First-principles data

| formula | space group | theory | result |
|---|---|---|---|
| MnNiRhGa | #216 | DFT (r2SCAN) | Ga 4s electron count per atom (filled states) 1.2; DOS-weighted average of E − E_F over occupied Ga 4s states -7.73 eV; Ga 4p electron count per atom (filled states) 2.6; DOS-weighted average of E − E_F over occupied Ga 4p states -4.09 eV |
| AgGa(IO3)4 | #2 | r2SCAN+rVV10 | Ag 4d electron count per atom (filled states) 9.9; centre of gravity of the occupied Ag 4d states with respect to the top of the valence band -0.96 eV; Ga 4s electron count per atom (filled states) 0.5; centre of gravity of the occupied Ga 4s states with respect to the top of the valence band -7.34 eV; Ga 4p electron count per atom (filled states) 0.8; centre of gravity of the occupied Ga 4p states with respect to the top of the valence band -5.31 eV |
| Ac2CoMnO6 | Fm-3m | r2SCAN+U | Ac 5f electron count per atom (filled states) 0.4; centre of gravity of the occupied Ac 5f states with respect to the top of the valence band -3.10 eV; O 2p electron count per atom (filled states) 4.9; centre of gravity of the occupied O 2p states with respect to the top of the valence band -3.04 eV |
| ZrNiCd | #63 | DFT (r2SCAN) | Zr 4d electron count per atom (filled states) 3.3; DOS-weighted average of E − E_F over occupied Zr 4d states -2.31 eV; Ni 3d electron count per atom (filled states) 8.8; DOS-weighted average of E − E_F over occupied Ni 3d states -2.36 eV; Cd 4d electron count per atom (filled states) 10; DOS-weighted average of E − E_F over occupied Cd 4d states -9.22 eV |
| Pb3Zn3WO6(PO4)2 | #150 | DFT (r2SCAN) | Pb 6s electron count per atom (filled states) 1.9; centre of gravity of the occupied Pb 6s states with respect to the top of the valence band -4.93 eV; Pb 6p electron count per atom (filled states) 0.8; centre of gravity of the occupied Pb 6p states with respect to the top of the valence band -2.91 eV; Zn 3d electron count per atom (filled states) 9.9; centre of gravity of the occupied Zn 3d states with respect to the top of the valence band -4.00 eV |
| C10H17N3O5 | #2 | r2SCAN+rVV10 | N 2p electron count per atom (filled states) 3.9; centre of gravity of the occupied N 2p states with respect to the top of the valence band -5.78 eV |
| Bi2PdO4 | #108 | DFT (r2SCAN) | O 2p electron count per atom (filled states) 4.8; DOS-weighted average of E − E_F over occupied O 2p states -4.94 eV |
| TlSrTeBr | #160 | r2SCAN+rVV10 | Tl 6s electron count per atom (filled states) 1.9; centre of gravity of the occupied Tl 6s states with respect to the top of the valence band -4.46 eV; Tl 6p electron count per atom (filled states) 1.1; Te 5s electron count per atom (filled states) 1.8; centre of gravity of the occupied Te 5s states with respect to the top of the valence band -9.90 eV; Te 5p electron count per atom (filled states) 4.9 |
| CsK2Ag3P2 | #166 | r2SCAN+rVV10 | P 3p electron count per atom (filled states) 4.4; centre of gravity of the occupied P 3p states with respect to the top of the valence band -1.57 eV |
| Mg3Ni2Sn3 | #63 | DFT (r2SCAN) | Ni 3d electron count per atom (filled states) 9.0; DOS-weighted average of E − E_F over occupied Ni 3d states -1.96 eV; Sn 5s electron count per atom (filled states) 1.6; DOS-weighted average of E − E_F over occupied Sn 5s states -7.76 eV; Sn 5p electron count per atom (filled states) 3.5; DOS-weighted average of E − E_F over occupied Sn 5p states -3.18 eV |
| TaRh5Ga4 | #123 | DFT (r2SCAN) | Ga 4p electron count per atom (filled states) 2.1; DOS-weighted average of E − E_F over occupied Ga 4p states -4.83 eV |
| HfZrAuN | #63 | DFT (r2SCAN) | Hf 5d electron count per atom (filled states) 2.7; DOS-weighted average of E − E_F over occupied Hf 5d states -3.25 eV; Zr 4d electron count per atom (filled states) 2.9; DOS-weighted average of E − E_F over occupied Zr 4d states -2.72 eV; Au 5d electron count per atom (filled states) 9.5; DOS-weighted average of E − E_F over occupied Au 5d states -5.04 eV |
| BiGeTe3 | #162 | r2SCAN+rVV10 | Te 5s electron count per atom (filled states) 1.8; centre of gravity of the occupied Te 5s states with respect to the top of the valence band -11.04 eV; Te 5p electron count per atom (filled states) 4.2; centre of gravity of the occupied Te 5p states with respect to the top of the valence band -2.53 eV |
| Mg3Au4Ge | R-3m | DFT (r2SCAN) | Au 5d electron count per atom (filled states) 9.8; DOS-weighted average of E − E_F over occupied Au 5d states -5.07 eV; Ge 4s electron count per atom (filled states) 1.8; DOS-weighted average of E − E_F over occupied Ge 4s states -8.30 eV; Ge 4p electron count per atom (filled states) 3.3; DOS-weighted average of E − E_F over occupied Ge 4p states -3.85 eV |
| GdZnInSe3 | #63 | r2SCAN+rVV10 | Gd 5d electron count per atom (filled states) 1.9; Gd 4f electron count per atom (filled states) 7.1; centre of gravity of the occupied Gd 4f states with respect to the top of the valence band -5.08 eV; Zn 3d electron count per atom (filled states) 10; centre of gravity of the occupied Zn 3d states with respect to the top of the valence band -7.18 eV; In 5s electron count per atom (filled states) 1.9 |
| Tl3La2NdSe6 | #12 | r2SCAN+rVV10 | Tl 6s electron count per atom (filled states) 1.9; centre of gravity of the occupied Tl 6s states with respect to the top of the valence band -4.60 eV; Tl 6p electron count per atom (filled states) 0.9; La 5d electron count per atom (filled states) 1.8; La 4f electron count per atom (filled states) 0.2; centre of gravity of the occupied La 4f states with respect to the top of the valence band -1.59 eV |